ScMo6S8 (R-3): theory against experiment

### Band gap
| source | value | notes |
|---|---|---|
| r2SCAN | 0.00 eV | calculated |
| r2SCAN+rVV10 | 0.00 eV | calculated |
| expt. | 0 eV | Chevrel phase, a metal, no gap |